Compound, Symmetry, Case, Functional, Remark, γ_surf [J m-2]
InGaSb2, P3m1, "(11-20) surface, 8.9 Å film", DFT-LDA, doubtful: it includes the strain energy of another functional's geometry, 0.47